the polar dissociation of an isolated BH2(OH2) molecule to BH(OH2)⁺ and H⁻ by electron impact was studied in r2SCAN-D4//ωB97X-D3(BJ) (remark: not checked against measurements; the neutral has a lower form), where its thermochemical threshold energy at 0 K equals 9.71 eV.
the gas-phase electron-impact dissociative ionization e + C2HF3 → CF2⁺ + CHF + 2e (parent molecule: trifluoroethylene) was studied in PBE0-D3(BJ)//ωB97X-D3(BJ), where its thermochemical threshold energy at 0 K equals 16.12 eV.